Compound	Space group	System	Theory	Remark	Calculated E_gap [eV]	lab value
LuIrSn	P-62m	(10-10) face, film thickness 6.4 Å	HSE12	-	0.0	-
Ba4SbTe2Br	I4/mmm	(100) face, film thickness 3.4 Å	LDA	-	0.8	-
BZrN2Cl	I-4m2	(100) face, film thickness 3.9 Å	HSE06@PBE	-	4.1	-
PdTeI	P42/mmc	(001) face, film thickness 8.4 Å	r²SCAN+SOC	-	0.0	-
Sc2CoP	Amm2	-	PBEsol+DMFT	-	0.0	-
Sr2CuGe2	C2/m	(010) face, film thickness 8.7 Å	LDA	-	0.0	-
CoGaGe	F-43m	-	HSE	-	0.0	-
BaPbHgO2Br2	Cm	(010) surface, 6.2 Å film	HSE	-	3.8	-
Ta4GaAlC2	P-6m2	(11-20) face, film thickness 7.7 Å	HSE	-	0.0	-
Li4BaSb2	C2/m	-	HSE	-	1.0	-
SrEu2Ag6Si6	Fmmm	-	TASK	-	0.0	-
ScNi8P2	C2/m	-	HSE	-	0.0	-
RbLi2F3	I4/mmm	(100) face, film thickness 5.8 Å	GGA-PBEsol	-	5.7	-
CdO	P63/mmc	(0001) face, film thickness 4.7 Å	HSE	-	1.8	bulk CdO (rock-salt, Fm-3m): band gap = 0.8 eV (298 K, indirect)
Ti3WRu2	-	(110) film, ca. 9 Å thick, outermost ruthenium exchanged for platinum	MS-B86bl	-	0.0	-
Na2MgSnSe4	I-4	-	HISS	-	3.1	-
CrIr2Pd	R-3m	(11-20) face, film thickness 13.4 Å	HSE	-	0.0	-
CsRb3Se12	P1	-	GGA-PBEsol	doubtful: it relaxed to a cell whose proportions differ from the given one's by over 8%	0.6	-
HfCu2	P6/mmm	-	HLE17	-	0.0	-
Cu5Sn	Cmmm	(100) face, film thickness 7.6 Å	HSE03	-	0.0	bulk Cu5Sn (phase not stated): band gap = 0 eV (metallic, no gap)
TaSn2	I4/mcm	(101) face, film thickness 4.3 Å	rVV10	-	0.0	-
V5Cr4	I4/mmm	-	MGGAC	-	0.0	-
TaNb9	P4/mmm	(101) face, film thickness 12.8 Å	r²SCAN+D3(BJ)	-	0.0	-
Pd3PtCu4	Im-3m	-	N12	-	0.0	-
Ca5Mg4Al	P4/mmm	-	HSE	-	0.0	-
InAlSe2	P-1	(100) face, film thickness 4.9 Å	HSE	-	2.0	-
Ag5Cu3	I4mm	(100) face, film thickness 9.9 Å	HSE	-	0.0	-
CaPtAl	P4/nmm	(100) surface, 8.4 Å film	HSE	-	0.0	-
Hf2ZrNbN4	I-4m2	(100) face, film thickness 4.5 Å	PBEsol+DMFT	-	0.0	-
PbSn4S5	I4	(100) face, film thickness 9.1 Å	HISS	doubtful: the cells may differ in a second way, such as a distortion that only some of them made, so their differences needn't come from the stated change	1.9	-
Sc2Se2Te	Immm	(100) surface, 3.9 Å film	GGA-PBEsol	-	1.0	-
SrScIn	-	(100) film, slab thickness of about 7 Å, surface indexed in the ordered cell	HSE	-	0.0	-